With DFT-r2SCAN, we obtain for Si₅S₆ [C2/m] a theoretical bandgap energy of 0.00 eV.

With DFT (LDA), we obtain for AgIn₂BiSe₂ [I-4m2] a theoretical bandgap energy of 0.00 eV.

Calculations on Pb₇S₃SeTe₃ [R3m] ((10-10) biaxial strain, ε∥ = -4.5%, ε⊥ = 0) with DFT-r2SCAN yield a theoretical bandgap energy of 0.15 eV.

With DFT-HSE06, we obtain for Co₄PtNi [Pmm2] a theoretical bandgap energy of 0.00 eV.

With DFT-HSE06, we obtain for Hf₂N₂Se [Immm] a theoretical bandgap energy of 2.90 eV.

With HSE06+D3(BJ), we obtain for C6H8N3O5Re [P-1] (at 6 GPa) a theoretical bandgap energy of 4.06 eV.

Calculations on ordered ZnGe₀.₅Si₀.₅As₂ [P1] with BEEF-vdW yield a theoretical bandgap energy of 0.00 eV.

Calculations on ScZrBi [P4/nmm] with DFT-HSE06 yield a theoretical bandgap energy of 0.00 eV.

With DFT (LDA), we obtain for ordered Mg₂Sn₀.₅Si₀.₅O₄ [P3m1] (under uniaxial strain of -2% in the [1-100] direction) a theoretical bandgap energy of 3.01 eV.

With HSE06+D3, we obtain for ZrPtS₄ [P2/m] (under uniaxial strain of -0.5% in the [001] direction) a theoretical bandgap energy of 1.44 eV.

With DFT-HSE06, we obtain for Y3Ru2Al [P4/mmm] (on the lattice of Y3Ru2In) a theoretical bandgap energy of 0.00 eV.

With r2SCAN+D4, we obtain for CN₆O [Pnma] a theoretical bandgap energy of 3.91 eV.

Calculations on MgMnW₂O₈ [P2] (up-up-down spin configuration) with DFT-HSE06 yield a theoretical bandgap energy of 2.74 eV.

With DFT-HSE06, we obtain for BaPt₄O₈ [R-3m] (remark: doubtful: a missing or small moment may come from starting with too little spin, or none) a theoretical bandgap energy of 0.00 eV.

With DFT-HSE06, we obtain for YGa₃ [Pm-3m] a theoretical bandgap energy of 0.00 eV.

With SG4, we obtain for ordered LiAlSe₀.₅Te₁.₅ [C2] a theoretical bandgap energy of 2.19 eV.

With SG4, we obtain for ordered Zr₀.₂₅Ti₀.₇₅O₂ [Pm] (under uniaxial strain of +1.2% in the [010] direction) a theoretical bandgap energy of 2.59 eV.

With optB88-vdW, we obtain for GaN [P6₃/mmc] a theoretical bandgap energy of 1.20 eV. In experiments on GaN (hexagonal), the band gap is 3.4 eV (298 K, direct, approximate).

With LDA (VWN), we obtain for monoclinic PdSe₂ a theoretical bandgap energy of 0.00 eV. As measured, PdSe2 (distorted pyrite-type orthorhombic, Pbca) has a band gap of 0.4 eV.

Calculations on C₆H₁₂Se₂ [P-1] with HSE06+D3 yield a theoretical bandgap energy of 2.77 eV.

With LAK, we obtain for Zr₆PdGa [Pm-3] a theoretical bandgap energy of 0.00 eV.

With DFT-HSE06, we obtain for CuGe₂SSe₂ [Imm2] a theoretical bandgap energy of 0.00 eV.

With optPBE-vdW, we obtain for TaSn3S4Te4 [Pm] a theoretical bandgap energy of 0.00 eV.

Calculations on BaCuBi [P6₃/mmc] with DFT-HSE06 yield a theoretical bandgap energy of 0.27 eV.

With AM05, we obtain for zinc-blende AlAs [F-43m] ((001)-plane biaxial strain: -3%) a theoretical bandgap energy of 1.14 eV. Experiment gives unstrained AlAs (F-43m) a band gap of 2.13 eV (indirect).

With v2-sregTM, we obtain for CaIr₂In₂ [I4/mmm] a theoretical bandgap energy of 0.00 eV.

Calculations on Na₂La₂SbCl₅ [I4/mmm] (under 0.5 GPa pressure) with vdW-DF-C09 yield a theoretical bandgap energy of 0.00 eV.

Calculations on FeCoNi₆ [P4/mmm] with DFT (LDA) yield a theoretical bandgap energy of 0.00 eV.

With vdW-DF-C09, we obtain for MgLaNi₂Ga₂ [P-3m1] ((0001)-plane biaxial strain: +2.4%) a theoretical bandgap energy of 0.00 eV.

With DFT-r2SCAN, we obtain for Mg3Hg3Se4Te2 [P3m1] a theoretical bandgap energy of 0.00 eV.

Calculations on Ni₃In₂Bi [P-6m2] with PBEsol+DMFT yield a theoretical bandgap energy of 0.00 eV.

Calculations on WSe₂ [P-6m2] (under 1.5 GPa pressure) with rev-vdW-DF2 yield a theoretical bandgap energy of 0.91 eV. When WSe2 (layer-type, P63/mmc) at ambient pressure is measured, the band gap is 1.2 eV.